DFT results

| Formula | System | Functional | Remark | net GPC (Mo, 100 °C) [atoms/nm²] | net GPC (Mo, 200 °C) [atoms/nm²] | net GPC (Mo, 300 °C) [atoms/nm²] |
|---|---|---|---|---|---|---|
| thermal ALD of Mo on Mo(110) using Cp2MoH2 followed by H2O | doses: 10 Pa for 2 s then 100 Pa for 10 s, with 5 s purges | a mean-field microkinetic model on rev-vdW-DF2 (worse than guessing on published processes) | this model missed its lab check; the model has no sink for the precursor's carbon, so any that stays limits growth; saturation is unsure, as dense layers rebuild the surface; no growth of Mo, with solid C favoured; that may be false, as this functional puts deposition too far uphill | 0.00 | 0.00 | 0.0066 |